{"compound": "hexagonal La3NiInS7", "space_group": "P6_3", "method": "r²SCAN and HSE06", "peak electromechanical coupling k² of the shear thickness mode [%]": 5.7, "maximum effective transverse piezoelectric stress constant of a clamped thin film [C/m2]": 0.59, "maximum piezoelectric energy-harvesting figure of merit (FOM) [GPa]": 2.1}
{"compound": "hexagonal KSnSb", "space_group": "P6_3mc", "method": "r²SCAN+rVV10 and r²SCAN", "peak electromechanical coupling k² of the shear thickness mode [%]": 0.7, "maximum effective transverse piezoelectric stress constant of a clamped thin film [C/m2]": 0.19, "maximum piezoelectric energy-harvesting figure of merit (FOM) [GPa]": 0.46}
{"compound": "LiNbO3-type ZnGeO3", "method": "r²SCAN", "peak electromechanical coupling k² of the shear thickness mode [%]": 2.1, "maximum effective transverse piezoelectric stress constant of a clamped thin film [C/m2]": 0.53, "maximum piezoelectric energy-harvesting figure of merit (FOM) [GPa]": 1.8}
{"compound": "triclinic ZnCrSF5", "space_group": "P1", "method": "r²SCAN+U and HSE06", "peak electromechanical coupling k² of the shear thickness mode [%]": 3.1, "maximum effective transverse piezoelectric stress constant of a clamped thin film [C/m2]": 0.30, "maximum piezoelectric energy-harvesting figure of merit (FOM) [GPa]": 1.7}
{"compound": "chalcopyrite ZnSiSb2", "method": "r²SCAN+rVV10 and r²SCAN", "peak electromechanical coupling k² of the shear thickness mode [%]": 0.1, "maximum effective transverse piezoelectric stress constant of a clamped thin film [C/m2]": 0.11, "maximum piezoelectric energy-harvesting figure of merit (FOM) [GPa]": 0.1}
{"compound": "triclinic CuZn2WO6", "space_group": "P1", "method": "r²SCAN and HSE06", "peak electromechanical coupling k² of the shear thickness mode [%]": 8.5, "maximum effective transverse piezoelectric stress constant of a clamped thin film [C/m2]": 2.44, "maximum piezoelectric energy-harvesting figure of merit (FOM) [GPa]": 27.8}
{"compound": "orthorhombic Bi3GaS6", "space_group": "Cmc2_1", "method": "r²SCAN+rVV10 and r²SCAN", "peak electromechanical coupling k² of the shear thickness mode [%]": 13.1, "maximum effective transverse piezoelectric stress constant of a clamped thin film [C/m2]": 2.05, "maximum piezoelectric energy-harvesting figure of merit (FOM) [GPa]": 6.3}
{"compound": "Cu3TeS3Cl", "space_group": "R3m", "method": "r²SCAN", "peak electromechanical coupling k² of the shear thickness mode [%]": 1.4, "maximum effective transverse piezoelectric stress constant of a clamped thin film [C/m2]": 0.20, "maximum piezoelectric energy-harvesting figure of merit (FOM) [GPa]": 0.37}
{"compound": "orthorhombic RbGeBr3", "space_group": "Pna2_1", "method": "r²SCAN+rVV10 and r²SCAN", "peak electromechanical coupling k² of the shear thickness mode [%]": 3.8, "maximum effective transverse piezoelectric stress constant of a clamped thin film [C/m2]": 0.08, "maximum piezoelectric energy-harvesting figure of merit (FOM) [GPa]": 0.07}
{"compound": "trigonal ordered Mg0.5Hg0.5Se", "space_group": "P3m1", "method": "r²SCAN+rVV10 and r²SCAN", "peak electromechanical coupling k² of the shear thickness mode [%]": 4.1, "maximum effective transverse piezoelectric stress constant of a clamped thin film [C/m2]": 0.41, "maximum piezoelectric energy-harvesting figure of merit (FOM) [GPa]": 1.7}
{"compound": "rhombohedral ordered MgSe0.75S0.25", "space_group": "R3m", "method": "r²SCAN+rVV10 and r²SCAN", "peak electromechanical coupling k² of the shear thickness mode [%]": 4.2, "maximum effective transverse piezoelectric stress constant of a clamped thin film [C/m2]": 0.27, "maximum piezoelectric energy-harvesting figure of merit (FOM) [GPa]": 1.3}
{"compound": "half-Heusler YNiSb", "method": "r²SCAN", "peak electromechanical coupling k² of the shear thickness mode [%]": 1.6, "maximum effective transverse piezoelectric stress constant of a clamped thin film [C/m2]": 0.48, "maximum piezoelectric energy-harvesting figure of merit (FOM) [GPa]": 1.3}